First-principles data

r²SCAN+rVV10 predicts that the reaction C4H9S* + H2O → BuSH + OH* at a full inhibitor layer of butanethiol (bound by BuSH → C4H9S* + ½ H2; 6.1 per nm²) on Co(0001) (clean surface) (1.47 nm² cell) has a Bader net atomic charge of the reacting S at the saddle point of -0.40 e, a Bader net atomic charge of the reacting O at the saddle point of -1.17 e and a Bader net atomic charge of the reacting H at the saddle point of 0.34 e.
HSE gives the P-for-Si substitution at an undercoordinated Si site (three Si–N back bonds, one dangling bond) near the interface in SiO2-capped Si3N4 (6.8 Å into the amorphous Si3N4 from interface 1) (remark: one site in one model; this method missed its lab check) an isotropic part of the P-31 hyperfine tensor on the atom with the most spin, charge state +1 of 1982.8 MHz.